formula	space group	system	method	remark	result
(010) Al$_2$Si$_2$O$_7$ surface	P2$_1$/c, no. 14	4.7 Å film	PBEsol+D3(BJ)	doubtful: it includes the strain energy of another functional's geometry	surface energy 1.1 J/m2
Al4Ti3O12	R-3	-	rigid-ion Morse (force field)	-	volume 9 Å³/atom
Ca-Mg-Ga-Al compound CaMgGa$_2$Al	I$\bar{4}$m2, no. 119	(100) surface plane, 4.2 Å film	r2SCAN meta-GGA	-	density of states within about 0.2 eV of the Fermi level 0.419 states/eV per atom
La$_5$Ge$_2$Te	Fmmm, no. 69	neutral Ge monovacancy, 32-atom cell	BEEF-vdW	-	density of states within about 0.4 eV of the Fermi level 1.235 states/eV per atom
SnGe2Te3	P3m1	-	r2SCAN+rVV10	-	lattice constant a 4.257 Å; lattice constant c 11.07 Å; density 6.179 g/cm³; mean distance to the nearest neighbour 2.883 Å; mean spacing of the layers 11.07 Å
Zn2In3AlO8	R-3m	neutral Zn vacancy, 28-atom cell, from the pure elements	DFT (PBEsol)	-	formation energy 6.3 eV
Ta-Pt compound TaPt	P4/mmm, no. 123	(110) surface plane, 13.8 Å film	HSE06 hybrid DFT	doubtful: it includes the strain energy of another functional's geometry	surface energy 2.9 J/m2
Al2NP	Pmc21	-	DFT (PBEsol)	-	mean electron effective mass 0.24 m_e
Ta-Au compound Ta$_3$Au$_2$	I4/mmm, no. 139	(001) surface plane, 7.6 Å film	WC	-	computed band gap 0.0 eV
Ru-Al compound RuAl$_2$	I4/mmm, no. 139	vanadium replacing Al, 1 in 18	r2SCAN meta-GGA	-	lattice constant a 3.103 Å; lattice constant c 8.597 Å; mean distance from the doped site to its 14 nearest neighbours 2.803 Å; change in volume per atom 0.534 %
ordered Ga$_{0.4}$Al$_{0.6}$N	R3m, no. 160	neutral N monovacancy (site 3 of 5), 40-atom cell	r2SCAN meta-GGA	-	mean outward shift of the defect site's first shell of neighbours -0.065 Å; largest shift of a host atom 0.074 Å
ordered MgIn$_{4.5}$Ga$_{0.5}$	P4/mmm, no. 123	Sn replacing Mg, 1 in 4	r2SCAN+rVV10	-	density of states within about 0.4 eV of the Fermi level 0.399 states/eV per atom